Simulation summary

At the r²SCAN+rVV10 level, Ge3Te2Se in Pmmn shows a Te-site V_zz of 3.45 ×10²¹ V/m², a η of the EFG at Te of 0.31, a Se-site V_zz of -2.64 ×10²¹ V/m² and a η of the EFG at Se of 0.12.
According to r²SCAN+U, CuCdSnO4 (copper cadmium tin oxide) in Imma has a Sn-site V_zz of -6.17 ×10²¹ V/m² and a η of the EFG at Sn of 0.47.
According to r2SCAN, Ca3MnN4 (calcium manganese nitride) in Pnma has a Mn-site V_zz of -3.10 ×10²¹ V/m², a η of the EFG at Mn of 0.47, a magnitude of C_Q(Mn) of 24.8 MHz and a highest zero-field quadrupole resonance frequency of the Mn nuclei of 7.14 MHz.
According to r2SCAN, Y4AuTeS2 in P2/m has a Te-site V_zz of 5.98 ×10²¹ V/m² and a η of the EFG at Te of 0.42.
At the r²SCAN+U level, KNp(AsO4)2 in C2/m shows a K-site V_zz of -2.00 ×10²¹ V/m², a η of the EFG at K of 0.07, a magnitude of C_Q(K) of 2.91 MHz, a highest zero-field quadrupole resonance frequency of the K nuclei of 1.46 MHz, an As-site V_zz of -13.2 ×10²¹ V/m² and a η of the EFG at As of 0.62.
According to r2SCAN, Mg3Pd2Ga2 intermetallic in R-3m has a Pd-site V_zz of 5.08 ×10²¹ V/m², a η of the EFG at Pd of 0.00, a magnitude of C_Q(Pd) of 81.0 MHz, a highest zero-field quadrupole resonance frequency of the Pd nuclei of 24.3 MHz, a Ga-site V_zz of 9.57 ×10²¹ V/m² and a η of the EFG at Ga of 0.00.
According to r²SCAN+U, pyrochlore Y2Mn2O7 has an Y-site V_zz of -13.7 ×10²¹ V/m², a η of the EFG at Y of 0.00, a Mn-site V_zz of 2.53 ×10²¹ V/m², a η of the EFG at Mn of 0.00, a magnitude of C_Q(Mn) of 20.2 MHz and a highest zero-field quadrupole resonance frequency of the Mn nuclei of 6.05 MHz.
According to r2SCAN, Y2MnCoSi2 (yttrium manganese cobalt silicide) in P-4m2 has an Y-site V_zz of -0.15 ×10²¹ V/m², a η of the EFG at Y of 0.35, a Mn-site V_zz of -1.16 ×10²¹ V/m², a η of the EFG at Mn of 0.00, a magnitude of C_Q(Mn) of 9.29 MHz and a highest zero-field quadrupole resonance frequency of the Mn nuclei of 2.79 MHz.
At the r2SCAN level, La2Ir2Zn intermetallic in C2/c shows a La-site V_zz of 12.3 ×10²¹ V/m², a η of the EFG at La of 0.83, a magnitude of C_Q(La) of 61.4 MHz, a highest zero-field quadrupole resonance frequency of the La nuclei of 12.2 MHz, a Zn-site V_zz of -8.41 ×10²¹ V/m² and a η of the EFG at Zn of 0.33.
According to r²SCAN+U, GaCrNbO6 in P42nm has a Ga-site V_zz of 1.83 ×10²¹ V/m², a η of the EFG at Ga of 0.32, a magnitude of C_Q(Ga) of 7.57 MHz, a highest zero-field quadrupole resonance frequency of the Ga nuclei of 3.85 MHz, a Cr-site V_zz of -8.27 ×10²¹ V/m² and a η of the EFG at Cr of 0.42.
At the r²SCAN+U level, CuNi2Mn3(PO4)6 in P1 shows a Cu-site V_zz of 29.8 ×10²¹ V/m², a η of the EFG at Cu of 0.06, a magnitude of C_Q(Cu) of 158 MHz and a highest zero-field quadrupole resonance frequency of the Cu nuclei of 79.2 MHz.
At the r2SCAN level, ScMgRh2 intermetallic in P4/mmm shows a Sc-site V_zz of 0.23 ×10²¹ V/m², a η of the EFG at Sc of 0.00, a magnitude of C_Q(Sc) of 1.23 MHz, a highest zero-field quadrupole resonance frequency of the Sc nuclei of 0.264 MHz, a Mg-site V_zz of 0.06 ×10²¹ V/m² and a η of the EFG at Mg of 0.00.
According to r2SCAN, YScB4 in Immm has an Y-site V_zz of 1.89 ×10²¹ V/m², a η of the EFG at Y of 0.43, a Sc-site V_zz of 1.24 ×10²¹ V/m², a η of the EFG at Sc of 0.83, a magnitude of C_Q(Sc) of 6.58 MHz and a highest zero-field quadrupole resonance frequency of the Sc nuclei of 1.31 MHz.
At the r²SCAN+rVV10 level, Tl2BeSnTe4 (thallium beryllium tin telluride) in I-42m shows a Tl-site V_zz of -4.96 ×10²¹ V/m², a η of the EFG at Tl of 0.04, a Be-site V_zz of 0.025 ×10²¹ V/m², a η of the EFG at Be of 0.00, a magnitude of C_Q(Be) of 0.032 MHz and a highest zero-field quadrupole resonance frequency of the Be nuclei of 0.016 MHz.
According to r²SCAN+rVV10, AuInZrTe3 (gold indium zirconium telluride) in Cmcm has an In-site V_zz of 0.44 ×10²¹ V/m², a η of the EFG at In of 0.79, a magnitude of C_Q(In) of 8.21 MHz, a highest zero-field quadrupole resonance frequency of the In nuclei of 1.30 MHz, a Zr-site V_zz of -5.32 ×10²¹ V/m² and a η of the EFG at Zr of 0.63.
At the r2SCAN level, Sr3NiSn3 intermetallic in C2/m shows a Ni-site V_zz of 1.57 ×10²¹ V/m², a η of the EFG at Ni of 0.18, a magnitude of C_Q(Ni) of 6.15 MHz and a highest zero-field quadrupole resonance frequency of the Ni nuclei of 3.09 MHz.
According to r2SCAN, Ca3Au4Zn2In2 in P-3m1 has a Zn-site V_zz of 4.55 ×10²¹ V/m², a η of the EFG at Zn of 0.00, a magnitude of C_Q(Zn) of 13.4 MHz, a highest zero-field quadrupole resonance frequency of the Zn nuclei of 4.03 MHz, an In-site V_zz of 1.18 ×10²¹ V/m² and a η of the EFG at In of 0.00.
At the r2SCAN level, Ti2IrZn2 in Cmmm shows a Ti-site V_zz of -2.57 ×10²¹ V/m², a η of the EFG at Ti of 0.43, a magnitude of C_Q(Ti) of 15.4 MHz, a highest zero-field quadrupole resonance frequency of the Ti nuclei of 3.23 MHz, a Zn-site V_zz of 8.26 ×10²¹ V/m² and a η of the EFG at Zn of 0.32.
According to r2SCAN, ScMgHfFe intermetallic in P4mm has a Sc-site V_zz of 0.65 ×10²¹ V/m², a η of the EFG at Sc of 0.00, a magnitude of C_Q(Sc) of 3.46 MHz, a highest zero-field quadrupole resonance frequency of the Sc nuclei of 0.741 MHz, a Mg-site V_zz of -0.32 ×10²¹ V/m² and a η of the EFG at Mg of 0.00.
At the r²SCAN+rVV10 level, KNa2BiBr6 (potassium sodium bismuth bromide) in R3 shows a K-site V_zz of 0.61 ×10²¹ V/m², a η of the EFG at K of 0.00, a magnitude of C_Q(K) of 0.884 MHz, a highest zero-field quadrupole resonance frequency of the K nuclei of 0.442 MHz, a Bi-site V_zz of -1.90 ×10²¹ V/m² and a η of the EFG at Bi of 0.00.
According to r2SCAN, HfNi15Si4 (hafnium nickel silicide) in P4/mmm has a Hf-site V_zz of 3.88 ×10²¹ V/m², a η of the EFG at Hf of 0.00, a magnitude of C_Q(Hf) of 317 MHz and a highest zero-field quadrupole resonance frequency of the Hf nuclei of 67.8 MHz.
At the r²SCAN+rVV10 level, Cs2TaI4Br2 in C2/m shows a Cs-site V_zz of -1.45 ×10²¹ V/m², a η of the EFG at Cs of 0.04, a magnitude of C_Q(Cs) of 0.121 MHz, a highest zero-field quadrupole resonance frequency of the Cs nuclei of 0.026 MHz, a Ta-site V_zz of 9.53 ×10²¹ V/m² and a η of the EFG at Ta of 0.06.
According to r2SCAN, VCuSb (vanadium copper antimonide) in I4/mmm has a V-site V_zz of -1.59 ×10²¹ V/m², a η of the EFG at V of 0.30, a magnitude of C_Q(V) of 2.00 MHz, a highest zero-field quadrupole resonance frequency of the V nuclei of 0.424 MHz, a Cu-site V_zz of -0.92 ×10²¹ V/m² and a η of the EFG at Cu of 0.00.
At the r2SCAN level, Sr(IO3)2·H2O in C2/c shows a Sr-site V_zz of 8.40 ×10²¹ V/m², a η of the EFG at Sr of 0.09, a magnitude of C_Q(Sr) of 62.0 MHz, a highest zero-field quadrupole resonance frequency of the Sr nuclei of 10.3 MHz, a H-site V_zz of 3.72 ×10²¹ V/m² and a η of the EFG at H of 0.12.